{"compound": "amorphous-phase In₂O₃", "system": "In atom (bonded to 4 O at 2.06 to 2.14 Å), pristine structure from quench run 6", "method": "r²SCAN with semicore states", "remark": "such values missed their lab check, which had only other elements; a learned potential made the glass", "C_Q (e²qQ/h) of ¹¹⁵In [MHz]": 272}
{"compound": "indium zinc oxide (amorphous, 2 In per 1 Zn)", "system": "In atom (bonded to 5 O at 2.05 to 2.18 Å), pristine structure from quench run 4", "method": "LAK on r²SCAN geometries", "remark": "such values missed their lab check, which had only other elements; a learned potential made the glass", "C_Q (e²qQ/h) of ¹¹⁵In [MHz]": -137}
{"compound": "amorphous In-Zn oxide (In:Zn = 5:1)", "system": "In atom (bonded to 5 O at 2.08 to 2.16 Å), defect-free, quenched sample 3", "method": "r²SCAN with semicore states", "remark": "such values missed their lab check, which had only other elements; a learned potential made the glass", "C_Q (e²qQ/h) of ¹¹⁵In [MHz]": -265}
{"compound": "a-In–Ga–Zn–O with cation ratio In:Ga:Zn = 10:1:1", "system": "In atom (bonded to 5 O; 2.84 Å from the defect) at interstitial H (charge +1; as a hydroxyl; nearest metals In at 2.5 Å, In at 2.6 Å, In at 2.6 Å, In at 2.8 Å and In at 3.1 Å)", "method": "LAK on r²SCAN geometries", "remark": "such values missed their lab check, which had only other elements; a learned potential made the glass; includes a lasting rearrangement of the glass", "C_Q (e²qQ/h) of ¹¹⁵In [MHz]": 104}
{"compound": "indium gallium oxide (amorphous, 3 In per 1 Ga)", "system": "In atom (bonded to 5 O; 2.65 Å from the defect) at an O vacancy holding one H (charge +1; as H on metal; the missing O was bonded to 3 In and 1 Ga; nearest metals In at 2.0 Å, In at 2.1 Å, Ga at 2.1 Å, In at 2.7 Å and Ga at 3.7 Å)", "method": "LAK on r²SCAN geometries", "remark": "such values missed their lab check, which had only other elements; a learned potential made the glass; the sign means little, as η is near 1", "C_Q (e²qQ/h) of ¹¹⁵In [MHz]": -207}
{"compound": "amorphous In-Ga-Zn oxide (In:Ga:Zn = 3:2:1)", "system": "In atom (neighbours O at 2.01, 2.05, 2.07, 2.25 and 2.44 Å; nearest metal In at 3.06 Å; 2.28 Å from the defect) at an O vacancy (charge +2; the missing O was bonded to 3 In and 1 Ga; nearest metals In at 2.3 Å, In at 2.4 Å, Ga at 2.4 Å, In at 2.5 Å and Ga at 3.7 Å)", "method": "r2SCAN meta-GGA", "remark": "such values missed their lab check, which had only other elements; a learned potential made the glass", "C_Q (e²qQ/h) of ¹¹⁵In [MHz]": -341, "EFG tensor asymmetry": 0.62}
{"compound": "indium gallium oxide (amorphous, 2 In per 1 Ga)", "system": "In atom (bonded to 5 O at 2.07 to 2.19 Å), pristine structure from quench run 6", "method": "r²SCAN with semicore states", "remark": "such values missed their lab check, which had only other elements; a learned potential made the glass", "C_Q (e²qQ/h) of ¹¹⁵In [MHz]": -207}
{"compound": "indium zinc oxide (amorphous, 1 In per 1 Zn)", "system": "In atom (bonded to 6 O; to 5 O without the defect; 3.80 Å from the defect) at an O vacancy (charge 0; the missing O was bonded to 4 In; nearest metals In at 1.4 Å, In at 2.0 Å, In at 2.4 Å, In at 2.5 Å and Zn at 3.3 Å)", "method": "HSE06 on r²SCAN geometries", "remark": "such values missed their lab check, which had only other elements; a learned potential made the glass; the sign means little, as η is near 1", "C_Q (e²qQ/h) of ¹¹⁵In [MHz]": 183}
{"compound": "a-In–Ga–Zn–O with cation ratio In:Ga:Zn = 2:3:1", "system": "In atom (bonded to 6 O at 2.01 to 2.37 Å), pristine structure from quench run 6", "method": "r²SCAN with semicore states", "remark": "such values missed their lab check, which had only other elements; a learned potential made the glass", "C_Q (e²qQ/h) of ¹¹⁵In [MHz]": -334}
{"compound": "amorphous In-Ga oxide (In:Ga = 1:2)", "system": "In atom (bonded to 5 O; to 6 O without the defect; 2.68 Å from the defect) at an O vacancy holding one H (charge +1; as H on metal; the missing O was bonded to 3 In and 1 Ga; nearest metals Ga at 1.9 Å, In at 2.1 Å, In at 2.3 Å, In at 2.7 Å and In at 3.6 Å)", "method": "LAK on r²SCAN geometries", "remark": "such values missed their lab check, which had only other elements; a learned potential made the glass", "C_Q (e²qQ/h) of ¹¹⁵In [MHz]": 205}
{"compound": "amorphous In-Ga-Zn oxide (In:Ga:Zn = 2:1:3)", "system": "In atom (bonded to 6 O at 2.09 to 2.47 Å), defect-free, quenched sample 6", "method": "r²SCAN with semicore states", "remark": "such values missed their lab check, which had only other elements; a learned potential made the glass; the sign means little, as η is near 1", "C_Q (e²qQ/h) of ¹¹⁵In [MHz]": 136}
{"compound": "amorphous In-Zn oxide (In:Zn = 1:2)", "system": "In atom (bonded to 7 O at 2.16 to 2.49 Å), defect-free, quenched sample 3", "method": "r²SCAN with semicore states", "remark": "such values missed their lab check, which had only other elements; a learned potential made the glass", "C_Q (e²qQ/h) of ¹¹⁵In [MHz]": 119}
{"compound": "amorphous In-Ga-Zn oxide (In:Ga:Zn = 5:1:3)", "system": "In atom (bonded to 6 O; 2.78 Å from the defect) at an O vacancy with one H 3.0 Å away (charge -1; as H on metal; the missing O was bonded to 1 Ga and 2 Zn; the metals nearest to the vacant site are Ga at 1.6 Å, Zn at 1.7 Å, Zn at 2.0 Å, Zn at 3.0 Å and Zn at 3.2 Å)", "method": "r2SCAN meta-GGA", "remark": "such values missed their lab check, which had only other elements; a learned potential made the glass; it may ionize in a larger cell; metals trap two of the electrons, and in HSE06 such forms are almost never as stable as charge +1", "C_Q (e²qQ/h) of ¹¹⁵In [MHz]": -207, "EFG tensor asymmetry": 0.13}
{"compound": "a-In–Ga–Zn–O with cation ratio In:Ga:Zn = 3:1:2", "system": "In atom (bonded to 4 O and 1 H; to 5 O without the defect; 1.75 Å from the defect) at interstitial H (charge -1; as H on metal; nearest metals Zn at 1.7 Å, In at 1.8 Å, In at 2.8 Å, In at 2.8 Å and Ga at 3.4 Å)", "method": "HSE06 on r²SCAN geometries", "remark": "such values missed their lab check, which had only other elements; a learned potential made the glass; usually not the lowest form at this charge", "C_Q (e²qQ/h) of ¹¹⁵In [MHz]": -308}
{"compound": "indium gallium oxide (amorphous, 1 In per 1 Ga)", "system": "In atom (bonded to 6 O; 3.74 Å from the defect) at an O vacancy (charge 0; the missing O was bonded to 3 In and 1 Ga; nearest metals In at 1.6 Å, In at 2.0 Å, Ga at 2.4 Å, In at 2.4 Å and In at 3.7 Å)", "method": "HSE06 on r²SCAN geometries", "remark": "such values missed their lab check, which had only other elements; a learned potential made the glass", "C_Q (e²qQ/h) of ¹¹⁵In [MHz]": 341}
{"compound": "a-In–Ga–Zn–O with cation ratio In:Ga:Zn = 4:1:1", "system": "In atom (bonded to 6 O at 2.07 to 2.41 Å), pristine structure from quench run 6", "method": "r²SCAN with semicore states", "remark": "such values missed their lab check, which had only other elements; a learned potential made the glass; the sign means little, as η is near 1", "C_Q (e²qQ/h) of ¹¹⁵In [MHz]": -281}